Simulation summary

[r2SCAN] Sc2RuPt3Si4 in P-4m2: Sc 3d PDOS per atom integrated over occupied states = 1.8, occupied Sc 3d band center relative to the Fermi level = -2.26 eV, Ru 4d PDOS per atom integrated over occupied states = 7.6, occupied Ru 4d band center relative to the Fermi level = -2.73 eV, Pt 5d PDOS per atom integrated over occupied states = 8.9, occupied Pt 5d band center relative to the Fermi level = -4.96 eV
[r2SCAN] Ba2MgZn4In3 in P-4m2: Fermi-level density of states = 0.49 per eV per atom
[r2SCAN] monoclinic Dy2 Ge1 O5 in C2/c: nearest-neighbour bond length d(Ge–O) = 1.73 angstrom, nearest-neighbour bond length d(Dy–O) = 2.20 angstrom
[r2SCAN+rVV10] monoclinic Ag1 Ca1 La1 Te3 in P2_1/m: pressure derivative of the band gap = -57.0 meV/GPa, computed volumetric deformation potential of the energy gap = 2.25 eV, computed volume deformation potential of the minimum direct band gap = 1.78 eV, bulk modulus under hydrostatic loading = 39.4 GPa
[r2SCAN] Y4NiIn in F-43m: Fermi-level density of states = 0.99 per eV per atom
[r2SCAN] SrNb2F11 in Ibam: mean net atomic charge of Sr from Bader analysis = 1.78 e, mean net atomic charge of Nb from Bader analysis = 2.98 e, mean net atomic charge of F from Bader analysis = -0.70 e
[r2SCAN+rVV10] cubic Br6 Fr2 Gd1 Li1 in Fm-3m: Curie–Weiss temperature = -0.60 K
[r2SCAN] hexagonal Ag1 La1 Pb1 in P6_3mc: B0 = 63 GPa